Calculated properties

Calculations on Mg10TlAs (space group Amm2) with PBEsol yield a formation energy from the elements of -0.05 eV atom⁻¹.

Calculations on VTa3Se8 (space group P3m1, #156) with PBE (remark: doubtful: it includes the strain energy of another functional's geometry) yield a formation energy from the elements of -0.78 eV atom⁻¹.

Calculations on VTiS2Se2 (space group P3m1, #156) with PBE+D3(BJ) yield a formation energy from the elements of -0.96 eV atom⁻¹.

With SevenNet-l3i5 (machine-learned potential), we obtain for Lu2RbCsSe4 (space group P-1, #2) (ordered variant in P-1) a formation energy from the elements of -1.71 eV atom⁻¹.

With TPSS, we obtain for Ta2LiNaO6 (space group Cmmm, #65) a formation energy from the elements of -2.63 eV atom⁻¹.

With PBEsol, we obtain for GeHfCSn (space group R3m, #160) (remark: doubtful: it includes the strain energy of another functional's geometry) a formation energy from the elements of 0.22 eV atom⁻¹.

Calculations on Mo12GdTmP7 (space group P-6, #174) with PBE+U yield a formation energy from the elements of -0.52 eV atom⁻¹.

Calculations on Co7Pt2Fe2Mn (space group Pmm2, #25) with PBEsol (remark: doubtful: it includes the strain energy of another functional's geometry) yield a formation energy from the elements of -0.01 eV atom⁻¹.

Calculations on SnPbFe3 (space group R-3m, #166) with PBE yield a formation energy from the elements of 0.14 eV atom⁻¹.

Calculations on PrOs4P12 (space group Im-3) with PBEsol yield a formation energy from the elements of -0.69 eV atom⁻¹.

With PBE, we obtain for HfBrCl (space group P4/nmm) a formation energy from the elements of -0.59 eV atom⁻¹.

With PBE+D3, we obtain for Cd2ZnTe3 (space group Cm) (Cm order) (remark: doubtful: it includes the strain energy of another functional's geometry) a formation energy from the elements of -0.41 eV atom⁻¹.

With PBE, we obtain for carbon dioxide (CO2) (space group C2221, #20) a formation energy from the elements of -0.77 eV atom⁻¹.

Calculations on Zn3CdMg2O6 (space group P3m1, #156) with PBEsol (remark: doubtful: it includes the strain energy of another functional's geometry) yield a formation energy from the elements of -1.76 eV atom⁻¹.

With r2SCAN, we obtain for ordered Ge0.5Si4.5C2 (space group Cm, #8) a formation energy from the elements of 0.18 eV atom⁻¹.

With optB88-vdW, we obtain for manganese monosilicide (MnSi) (space group F-43m, #216) (remark: doubtful: it includes the strain energy of another functional's geometry) a formation energy from the elements of 0.71 eV atom⁻¹. In the lab, MnSi (P213) shows a formation enthalpy of -60 kJ/mol, or -0.311 eV/atom.